Relaxed structures from a DFT study of Cr on C's site in C (Fd-3m)

They can include metastable forms and reference structures, such as a clean host or a free molecule. Learned potentials proposed many of the starting structures, and made any amorphous part.

A periodic cell (C255Cr, charge -1, net moment 1 μB), relaxed in DD-r2SCAN (17.3% exact exchange):
256
Lattice="-7.0913 7.0913 7.0913 7.0913 -7.0913 7.0913 7.0913 7.0913 -7.0913" pbc="T T T"
C 6.202 6.202 -6.199
C 7.087 5.32 -5.317
C 5.316 7.09 -5.315
C 6.203 4.431 -4.431
C 4.431 6.204 -4.43
C 3.545 3.545 -3.544
C 5.317 5.317 -3.545
C 3.548 7.094 -3.544
C 2.66 2.66 -2.657
C 4.432 4.431 -2.66
C 7.975 4.432 -2.661
C 2.665 6.212 -2.66
C 6.204 6.204 -2.661
C 4.432 7.979 -2.66
C 3.545 1.774 -1.772
C 7.089 1.772 -1.772
C 5.318 3.54 -1.777
C 8.863 3.543 -1.773
C 1.782 3.551 -1.765
C 3.548 5.32 -1.774
C 7.091 5.314 -1.777
C 1.773 7.094 -1.774
C 5.318 7.09 -1.776
C 3.544 8.865 -1.776
C 10.601 1.753 -1.731
C 2.661 0.889 -0.883
C 6.203 0.887 -0.886
C 9.719 0.887 -0.852
C 0.915 2.658 -0.852
C 4.432 2.658 -0.886
C 7.974 2.657 -0.883
C 2.664 4.435 -0.883
C 6.203 4.422 -0.896
C 0.888 6.211 -0.883
C 4.433 6.202 -0.891
C 2.655 7.979 -0.891
C -0.002 0.001 0.005
C 3.545 0.004 -0.002
C 7.086 0 0.003
C 10.629 -0.007 0.016
C 1.788 1.777 0.019
C 5.317 1.773 0
C 8.846 1.769 0.019
C 3.549 3.545 0.003
C 7.09 3.542 -0.002
C 0.006 3.553 0.016
C 1.775 5.322 0.004
C 5.321 5.302 -0.018
C -0.001 7.095 0.003
C 3.546 7.092 -0.004
C 1.755 8.868 -0.018
C 2.655 -0.88 0.884
C 6.201 -0.884 0.884
C 9.745 -0.89 0.895
C 0.888 0.888 0.892
C 4.432 0.887 0.887
C 7.967 0.887 0.897
C 11.52 0.884 0.893
C -0.886 2.661 0.893
C 2.668 2.659 0.897
C 6.203 2.658 0.887
C 9.747 2.658 0.892
C 0.889 4.436 0.895
C 4.433 4.429 0.884
C 7.979 4.426 0.884
C -0.888 6.215 0.897
C 2.661 6.208 0.888
C 6.203 6.175 0.853
C 0.882 7.98 0.884
C 4.432 7.979 0.875
C -0.889 9.75 0.887
C 2.628 9.75 0.853
C 0.879 11.526 0.884
C 5.337 7.057 1.732
C 3.51 8.884 1.732
C 3.539 -1.762 1.766
C 7.087 -1.773 1.774
C 10.635 -1.777 1.778
C 1.77 0.003 1.774
C 5.316 0.001 1.773
C 8.859 -0.001 1.778
C 0 1.774 1.777
C 3.55 1.774 1.778
C 7.085 1.772 1.778
C 10.635 1.772 1.777
C -1.773 3.546 1.777
C 1.776 3.546 1.778
C 5.318 3.545 1.773
C 8.865 3.542 1.774
C -0.001 5.322 1.778
C 3.547 5.318 1.774
C 7.095 5.308 1.766
C -1.773 7.096 1.778
C 1.772 7.094 1.774
C -0.002 8.865 1.773
C -1.775 10.632 1.778
C 1.761 10.642 1.766
C 6.199 -2.657 2.659
C 9.751 -2.659 2.662
C 2.633 -2.634 2.661
C 0.878 -0.879 2.661
C 4.43 -0.884 2.658
C 7.977 -0.885 2.662
C -0.889 0.888 2.661
C 2.659 0.887 2.661
C 6.201 0.887 2.662
C 9.749 0.887 2.662
C -2.659 2.658 2.661
C 0.886 2.659 2.662
C 4.433 2.659 2.662
C 7.975 2.658 2.661
C -0.888 4.433 2.662
C 2.658 4.43 2.662
C 6.205 4.43 2.658
C -2.66 6.206 2.661
C 0.883 6.205 2.662
C 4.435 6.202 2.659
C -0.888 7.98 2.662
C 2.655 7.982 2.659
C -2.66 9.748 2.662
C 0.883 9.752 2.658
C 3.519 -3.52 3.529
C 1.759 -1.76 3.543
C 5.317 -1.773 3.546
C 8.876 -1.76 3.55
C -0.004 0.003 3.545
C 3.545 0.001 3.545
C 7.089 0.001 3.547
C -1.774 1.773 3.546
C 1.773 1.773 3.546
C 5.317 1.773 3.546
C 8.862 1.773 3.546
C -3.544 3.542 3.545
C -0.004 3.542 3.547
C 3.545 3.545 3.547
C 7.089 3.545 3.545
C -1.774 5.32 3.546
C 1.759 5.306 3.55
C 5.317 5.318 3.546
C -3.546 7.092 3.545
C -0.002 7.092 3.547
C -1.774 8.864 3.546
C 1.771 8.864 3.546
C -0.002 10.636 3.545
C 7.116 -3.52 3.563
C 3.519 7.065 3.563
C 4.435 -2.657 4.433
C 8.001 -2.634 4.432
C 2.658 -0.885 4.43
C 6.205 -0.884 4.434
C 0.886 0.887 4.431
C 4.433 0.887 4.431
C 7.975 0.887 4.431
C -0.889 2.658 4.431
C 2.659 2.658 4.431
C 6.201 2.659 4.431
C 9.749 2.659 4.431
C -2.66 4.433 4.431
C 0.878 4.425 4.432
C 4.43 4.43 4.434
C 7.977 4.43 4.43
C -4.431 6.205 4.43
C -0.888 6.206 4.431
C 2.633 6.18 4.432
C 6.199 6.202 4.433
C -2.66 7.98 4.431
C 0.883 7.977 4.434
C -0.888 9.748 4.431
C 2.655 9.746 4.433
C 6.337 -4.299 4.575
C 4.298 7.844 4.575
C 3.547 -1.773 5.318
C 7.095 -1.762 5.326
C 1.776 -0.001 5.314
C 5.318 0.001 5.319
C 0 1.772 5.316
C 3.55 1.772 5.314
C 7.085 1.774 5.314
C -1.775 3.546 5.316
C 1.77 3.542 5.318
C 5.316 3.545 5.319
C 8.859 3.546 5.314
C -3.547 5.322 5.314
C -0.004 5.317 5.318
C 3.539 5.308 5.326
C 7.087 5.318 5.318
C -1.775 7.096 5.314
C 1.761 7.086 5.326
C 7.124 -5.299 5.36
C 5.337 -3.511 5.36
C 5.297 7.057 5.36
C 6.203 -6.204 6.217
C 4.432 -4.433 6.217
C 2.661 -2.662 6.204
C 6.203 -2.629 6.239
C 0.889 -0.89 6.197
C 4.433 -0.884 6.208
C -0.886 0.884 6.199
C 2.668 0.887 6.195
C 6.203 0.887 6.205
C -2.662 2.661 6.199
C 0.888 2.658 6.2
C 4.432 2.658 6.205
C 7.967 2.659 6.195
C -4.437 4.436 6.197
C -0.889 4.435 6.2
C 2.655 4.426 6.208
C 6.201 4.429 6.208
C -2.66 6.215 6.195
C 0.879 6.202 6.208
C 4.432 6.175 6.239
C 5.317 -5.319 7.099
C 3.546 -3.547 7.096
C 1.775 -1.776 7.088
C 5.321 -1.756 7.11
C 0.006 -0.007 7.076
C 3.549 0 7.089
C -1.774 1.773 7.084
C 1.788 1.769 7.073
C 5.317 1.773 7.092
C -0.002 3.544 7.087
C 3.545 3.542 7.095
C 7.086 3.545 7.089
C -3.554 3.553 7.076
C -5.323 5.322 7.088
C -1.778 5.335 7.073
C 1.768 5.315 7.095
C 5.313 5.302 7.11
C 0.915 0.887 7.944
C -2.66 4.462 7.944
C 4.433 -2.656 7.984
C 2.664 -0.889 7.975
C 4.432 0.887 7.979
C -0.889 2.658 7.966
C 2.661 2.657 7.976
C 0.882 4.429 7.979
C 4.431 4.422 7.988
C 0.033 1.753 8.823
C -1.794 3.58 8.823
C 3.548 -1.775 8.866
C 1.782 -0.005 8.857
C 3.545 1.772 8.864
C 1.772 3.543 8.866
C -0.754 0.753 9.608
C -2.794 2.792 9.608
C 2.66 0.885 9.749
C 2.665 -2.666 9.752
C 0.91 -0.911 9.752
C 0.888 2.655 9.751
C 1.784 -1.786 10.634
C 0.025 -0.026 10.62
Cr -1.774 1.773 10.637
C 1.772 1.773 10.637
C 0.888 0.891 11.524
C 1.772 0.003 12.409
C 0.882 -0.884 13.295

A periodic cell (C255Cr, net moment 2 μB), relaxed in r2SCAN:
256
Lattice="-7.1195 7.1195 7.1195 7.1195 -7.1195 7.1195 7.1195 7.1195 -7.1195" pbc="T T T"
C 6.226 6.228 -6.225
C 7.114 5.342 -5.339
C 5.338 7.119 -5.337
C 6.227 4.449 -4.449
C 4.449 6.23 -4.448
C 3.561 3.56 -3.558
C 7.116 3.56 -3.56
C 5.338 5.34 -3.559
C 3.562 7.123 -3.558
C 2.674 2.672 -2.667
C 4.45 4.449 -2.67
C 8.004 4.451 -2.672
C 2.677 6.238 -2.67
C 6.228 6.23 -2.671
C 4.45 8.011 -2.671
C 3.561 1.781 -1.779
C 7.116 1.779 -1.779
C 1.792 3.566 -1.773
C 5.339 3.556 -1.783
C 8.895 3.559 -1.78
C 3.562 5.342 -1.78
C 7.118 5.337 -1.783
C 1.781 7.123 -1.78
C 5.339 7.119 -1.782
C 3.558 8.9 -1.782
C 10.644 1.765 -1.746
C 2.672 0.892 -0.888
C 6.227 0.89 -0.89
C 9.759 0.888 -0.861
C 0.918 2.671 -0.861
C 4.45 2.669 -0.89
C 8.004 2.668 -0.888
C 6.228 4.442 -0.898
C 2.676 4.453 -0.886
C 0.892 6.236 -0.886
C 4.451 6.228 -0.893
C 2.667 8.011 -0.893
C -0.002 0 0.003
C 3.559 0.004 -0.002
C 7.114 0 0.003
C 10.672 -0.006 0.013
C 1.793 1.783 0.015
C 5.338 1.78 0
C 8.884 1.777 0.015
C 0.005 3.566 0.013
C 3.562 3.559 0.003
C 7.118 3.556 -0.002
C 1.782 5.342 0.003
C 5.341 5.325 -0.014
C -0.002 7.123 0.003
C 3.559 7.12 -0.003
C 1.764 8.902 -0.014
C 2.665 -0.883 0.887
C 6.226 -0.886 0.889
C 9.785 -0.894 0.897
C 0.891 0.892 0.894
C 4.449 0.891 0.891
C 8 0.89 0.899
C 11.566 0.888 0.895
C -0.889 2.672 0.895
C 2.677 2.67 0.898
C 6.228 2.668 0.891
C 9.786 2.668 0.894
C 4.451 4.446 0.889
C 8.012 4.443 0.887
C 0.892 4.453 0.897
C -0.891 6.238 0.898
C 2.67 6.231 0.892
C 6.23 6.201 0.862
C 0.885 8.012 0.889
C 4.45 8.01 0.88
C 2.64 9.791 0.862
C 0.882 11.573 0.887
C 5.353 7.086 1.747
C 3.525 8.914 1.747
C 3.552 -1.767 1.774
C 7.118 -1.777 1.781
C 10.678 -1.782 1.784
C 1.776 0.004 1.781
C 5.338 0.002 1.78
C 8.896 0 1.784
C -0.001 1.781 1.783
C 3.562 1.781 1.784
C 7.115 1.779 1.784
C 10.678 1.779 1.783
C -1.78 3.56 1.783
C 1.781 3.559 1.784
C 5.339 3.557 1.78
C 8.901 3.556 1.781
C -0.002 5.342 1.784
C 3.559 5.337 1.781
C 7.125 5.327 1.774
C -1.78 7.123 1.784
C 1.776 7.12 1.781
C -0.003 8.9 1.78
C -1.782 10.675 1.784
C 1.766 10.685 1.774
C 6.227 -2.66 2.671
C 9.792 -2.668 2.672
C 2.64 -2.641 2.669
C 0.881 -0.882 2.67
C 4.447 -0.885 2.668
C 8.01 -0.886 2.672
C -0.893 0.891 2.671
C 2.669 0.891 2.671
C 6.227 0.891 2.672
C 9.788 0.89 2.672
C -2.669 2.668 2.671
C 0.889 2.669 2.672
C 4.45 2.669 2.672
C 8.008 2.668 2.671
C -0.892 4.449 2.672
C 2.667 4.446 2.672
C 6.23 4.445 2.668
C -2.669 6.23 2.671
C 0.885 6.228 2.672
C 4.45 6.22 2.671
C -0.892 8.011 2.672
C 2.659 8.01 2.671
C -2.67 9.788 2.672
C 0.884 9.791 2.668
C 3.525 -3.526 3.546
C 7.152 -3.526 3.574
C 1.764 -1.765 3.557
C 5.338 -1.774 3.56
C 8.913 -1.765 3.563
C -0.005 0.004 3.559
C 3.558 0.002 3.559
C 7.119 0.002 3.561
C -1.781 1.78 3.56
C 1.779 1.78 3.56
C 5.338 1.78 3.56
C 8.898 1.78 3.56
C -3.557 3.556 3.559
C -0.005 3.556 3.561
C 3.558 3.557 3.561
C 7.119 3.557 3.559
C -1.781 5.34 3.56
C 1.764 5.325 3.563
C 5.338 5.334 3.56
C -3.559 7.119 3.559
C -0.003 7.119 3.561
C 3.525 7.086 3.575
C -1.781 8.899 3.56
C 1.773 8.899 3.56
Cr 5.338 8.899 3.56
C 4.45 -2.66 4.449
C 2.667 -0.886 4.448
C 0.889 0.89 4.449
C 4.45 0.891 4.449
C 8.008 0.891 4.45
C -0.893 2.668 4.449
C 2.669 2.668 4.45
C 6.227 2.669 4.449
C 9.788 2.669 4.449
C -2.67 4.449 4.449
C 0.881 4.441 4.45
C 8.01 4.446 4.448
C -4.447 6.228 4.448
C -0.893 6.23 4.45
C 6.227 6.22 4.449
C -2.67 8.011 4.449
C -0.892 9.788 4.449
C 2.659 9.788 4.449
C 8.037 -2.641 4.452
C 6.23 -0.885 4.452
C 4.447 4.445 4.452
C 2.64 6.201 4.452
C 0.884 8.007 4.452
C 6.367 -4.311 4.589
C 4.31 7.871 4.589
C 3.559 -1.777 5.34
C 7.125 -1.767 5.346
C 1.781 0 5.336
C 5.339 0.002 5.34
C -0.001 1.779 5.338
C 3.562 1.779 5.336
C 7.115 1.781 5.336
C -1.782 3.56 5.338
C 1.776 3.556 5.34
C 5.338 3.557 5.34
C 8.896 3.559 5.336
C -3.56 5.342 5.336
C -0.005 5.337 5.34
C 3.552 5.327 5.346
C 7.118 5.336 5.34
C -5.338 7.12 5.34
C -1.782 7.123 5.336
C 1.766 7.113 5.346
C 7.152 -5.325 5.374
C 5.353 -3.526 5.374
C 5.324 7.086 5.374
C 6.227 -6.228 6.24
C 4.45 -4.451 6.24
C 2.67 -2.672 6.228
C 0.892 -0.894 6.223
C 4.451 -0.886 6.232
C -0.889 0.888 6.225
C 2.677 0.89 6.222
C 6.228 0.891 6.23
C -2.673 2.672 6.225
C 0.891 2.668 6.226
C 4.449 2.668 6.23
C 8 2.67 6.222
C 2.665 4.443 6.234
C 6.226 4.446 6.232
C -4.454 4.453 6.223
C -0.893 4.451 6.226
C -2.671 6.238 6.222
C 0.882 6.226 6.234
C 6.23 -2.641 6.259
C 4.447 6.201 6.259
C 5.338 -5.34 7.126
C 3.559 -3.56 7.123
C 1.782 -1.783 7.117
C 5.341 -1.765 7.134
C 0.005 -0.006 7.107
C 3.562 0 7.117
C -1.781 1.78 7.114
C 1.793 1.777 7.105
C 5.338 1.78 7.12
C -3.567 3.566 7.107
C -0.002 3.559 7.117
C 3.559 3.556 7.122
C 7.114 3.559 7.117
C -5.344 5.342 7.117
C 1.776 5.337 7.123
C 5.336 5.325 7.134
C -1.784 5.354 7.105
C 4.451 -2.668 8.014
C 2.676 -0.894 8.006
C 0.918 0.888 7.981
C 4.45 0.89 8.01
C -0.892 2.669 8
C 2.672 2.668 8.008
C 6.227 2.669 8.01
C 0.887 4.448 8.012
C 4.449 4.441 8.018
C -2.673 4.478 7.981
C 3.562 -1.782 8.9
C 1.792 -0.006 8.893
C 0.033 1.765 8.866
C 3.561 1.779 8.9
C -1.795 3.593 8.866
C 1.782 3.559 8.9
C -0.752 0.751 9.651
C -2.81 2.808 9.651
C 2.677 -2.678 9.79
C 0.918 -0.919 9.788
C 2.674 0.888 9.788
C 0.899 2.669 9.791
C 1.793 -1.795 10.677
C 0.032 -0.034 10.665
C 1.785 1.78 10.68
C 0.899 0.891 11.568
C 0.887 -0.888 13.348

A periodic cell (C255Cr, charge -1, net moment 1 μB), relaxed in r2SCAN:
256
Lattice="-7.1195 7.1195 7.1195 7.1195 -7.1195 7.1195 7.1195 7.1195 -7.1195" pbc="T T T"
C 6.227 6.227 -6.223
C 7.115 5.341 -5.338
C 5.338 7.119 -5.336
C 6.228 4.448 -4.448
C 4.449 6.229 -4.447
C 3.559 3.559 -3.558
C 5.338 5.338 -3.559
C 3.562 7.123 -3.558
C 2.671 2.671 -2.668
C 4.449 4.448 -2.67
C 8.006 4.45 -2.671
C 2.676 6.236 -2.67
C 6.228 6.229 -2.671
C 4.45 8.011 -2.671
C 3.559 1.781 -1.779
C 7.117 1.779 -1.779
C 1.789 3.565 -1.772
C 5.34 3.555 -1.784
C 8.898 3.557 -1.78
C 3.562 5.341 -1.781
C 7.119 5.336 -1.784
C 1.78 7.123 -1.781
C 5.339 7.119 -1.783
C 3.558 8.9 -1.783
C 10.645 1.76 -1.739
C 2.672 0.892 -0.887
C 6.227 0.891 -0.89
C 9.759 0.891 -0.856
C 0.918 2.669 -0.856
C 4.45 2.669 -0.89
C 8.005 2.667 -0.887
C 6.228 4.44 -0.899
C 2.675 4.452 -0.887
C 0.892 6.235 -0.887
C 4.45 6.227 -0.895
C 2.666 8.011 -0.895
C -0.002 0.001 0.005
C 3.559 0.004 -0.002
C 7.114 0 0.003
C 10.671 -0.007 0.016
C 1.795 1.784 0.018
C 5.338 1.78 0
C 8.882 1.776 0.018
C 0.006 3.567 0.016
C 3.563 3.559 0.003
C 7.118 3.556 -0.002
C 1.782 5.343 0.004
C 5.343 5.323 -0.018
C -0.001 7.124 0.003
C 3.56 7.121 -0.004
C 1.762 8.903 -0.018
C 2.666 -0.884 0.887
C 6.226 -0.887 0.888
C 9.784 -0.894 0.898
C 0.892 0.892 0.896
C 4.449 0.891 0.891
C 7.998 0.89 0.9
C 11.566 0.888 0.897
C -0.889 2.672 0.897
C 2.678 2.669 0.9
C 6.227 2.669 0.891
C 9.785 2.668 0.896
C 4.451 4.447 0.888
C 8.011 4.444 0.887
C 0.893 4.454 0.898
C -0.892 6.239 0.9
C 2.671 6.232 0.892
C 6.228 6.2 0.857
C 0.886 8.012 0.888
C 4.45 8.01 0.878
C -0.892 9.788 0.891
C 2.639 9.788 0.857
C 0.883 11.572 0.887
C 5.358 7.086 1.739
C 3.525 8.919 1.739
C 3.554 -1.769 1.773
C 7.116 -1.78 1.781
C 10.677 -1.784 1.785
C 1.777 0.003 1.781
C 5.338 0.001 1.78
C 8.894 -0.001 1.785
C 0 1.781 1.784
C 3.564 1.781 1.785
C 7.113 1.779 1.785
C 10.677 1.779 1.784
C -1.78 3.561 1.784
C 1.783 3.56 1.785
C 5.339 3.559 1.78
C 8.9 3.556 1.781
C 0 5.344 1.785
C 3.561 5.339 1.781
C 7.123 5.329 1.773
C -1.78 7.125 1.785
C 1.779 7.122 1.781
C -0.002 8.9 1.78
C -1.782 10.674 1.785
C 1.768 10.684 1.773
C 6.224 -2.667 2.67
C 9.79 -2.67 2.672
C 2.644 -2.645 2.671
C 0.882 -0.883 2.671
C 4.447 -0.888 2.669
C 8.008 -0.888 2.672
C -0.892 0.891 2.672
C 2.67 0.891 2.671
C 6.226 0.89 2.672
C 9.787 0.89 2.672
C -2.67 2.669 2.672
C 0.889 2.67 2.672
C 4.451 2.669 2.672
C 8.007 2.669 2.671
C 2.668 4.448 2.672
C 6.23 4.448 2.669
C -0.891 4.45 2.672
C -2.67 6.231 2.671
C 0.887 6.229 2.672
C 4.453 6.227 2.67
C -0.892 8.012 2.672
C 2.666 8.014 2.67
C -2.67 9.787 2.672
C 0.887 9.79 2.669
C 3.533 -3.534 3.544
C 7.144 -3.534 3.577
C 1.766 -1.767 3.557
C 5.338 -1.78 3.56
C 8.911 -1.767 3.564
C -0.004 0.003 3.559
C 3.56 0.001 3.559
C 7.117 0.001 3.561
C -1.781 1.78 3.56
C 1.78 1.78 3.56
C 5.338 1.78 3.56
C 8.897 1.78 3.56
C -3.558 3.557 3.559
C -0.004 3.557 3.561
C 3.56 3.559 3.561
C 7.117 3.559 3.559
C -1.781 5.341 3.56
C 1.766 5.327 3.564
C 5.338 5.34 3.56
C -3.56 7.12 3.559
C -0.002 7.12 3.561
C 3.533 7.094 3.577
C -1.781 8.899 3.56
C 1.779 8.899 3.56
C -0.002 10.678 3.559
C 8.033 -2.645 4.449
C 2.668 -0.888 4.448
C 0.89 0.89 4.448
C 4.451 0.89 4.448
C 8.007 0.891 4.449
C -0.892 2.669 4.448
C 2.67 2.669 4.449
C 6.226 2.669 4.448
C 9.787 2.67 4.448
C 0.882 4.443 4.449
C 8.008 4.448 4.448
C -2.671 4.45 4.448
C -4.449 6.229 4.448
C -0.892 6.231 4.449
C 2.644 6.205 4.449
C -2.67 8.012 4.448
C -0.892 9.787 4.448
C 4.453 -2.667 4.45
C 6.229 -0.888 4.452
C 4.447 4.448 4.452
C 6.224 6.227 4.45
C 0.887 8.008 4.452
C 2.666 9.785 4.45
C 6.361 -4.318 4.59
C 4.316 7.877 4.59
C 3.561 -1.78 5.339
C 7.123 -1.769 5.347
C 1.783 -0.001 5.335
C 5.339 0.001 5.34
C 0 1.779 5.337
C 3.564 1.779 5.335
C 7.113 1.781 5.335
C -1.782 3.561 5.337
C 1.777 3.556 5.339
C 5.338 3.559 5.34
C 8.894 3.56 5.335
C -3.562 5.344 5.335
C -0.004 5.338 5.339
C 3.554 5.329 5.347
C 7.116 5.339 5.339
C -5.341 7.122 5.339
C -1.782 7.125 5.335
C 1.768 7.114 5.347
C 7.152 -5.32 5.381
C 5.358 -3.526 5.381
C 5.319 7.086 5.381
C 6.227 -6.229 6.243
C 4.45 -4.451 6.243
C 2.671 -2.673 6.229
C 0.893 -0.894 6.222
C 4.451 -0.887 6.233
C -0.889 0.888 6.224
C 2.678 0.89 6.22
C 6.227 0.891 6.229
C -2.673 2.672 6.224
C 0.892 2.668 6.224
C 4.449 2.669 6.229
C 7.998 2.669 6.22
C 2.666 4.444 6.233
C 6.226 4.447 6.233
C -4.455 4.454 6.222
C -0.893 4.453 6.224
C -2.67 6.239 6.22
C 0.883 6.227 6.233
C 6.228 -2.64 6.264
C 4.449 6.2 6.264
C 5.338 -5.34 7.127
C 3.56 -3.561 7.125
C 1.782 -1.783 7.117
C 5.343 -1.763 7.138
C 0.006 -0.007 7.104
C 3.563 0 7.117
C -1.781 1.78 7.112
C 1.795 1.776 7.102
C 5.338 1.78 7.12
C -3.568 3.567 7.104
C -0.002 3.558 7.115
C 3.559 3.556 7.123
C 7.114 3.559 7.117
C -5.344 5.343 7.117
C 1.776 5.336 7.123
C 5.334 5.323 7.138
C -1.785 5.356 7.102
C 4.45 -2.667 8.015
C 2.675 -0.893 8.007
C 0.918 0.891 7.976
C 4.45 0.891 8.01
C -0.892 2.669 7.997
C 2.672 2.667 8.007
C 0.886 4.447 8.011
C 4.449 4.44 8.02
C -2.67 4.479 7.976
C 3.562 -1.782 8.901
C 1.789 -0.005 8.893
C 0.032 1.76 8.859
C 3.559 1.779 8.9
C -1.801 3.593 8.859
C 1.779 3.557 8.901
C -0.759 0.758 9.65
C -2.803 2.802 9.65
C 2.676 -2.677 9.791
C 0.913 -0.915 9.791
C 2.671 0.889 9.788
C 0.892 2.665 9.79
C 1.791 -1.792 10.676
C 0.024 -0.025 10.663
Cr -1.781 1.78 10.68
C 1.779 1.78 10.68
C 0.892 0.894 11.57
C 0.886 -0.887 13.348
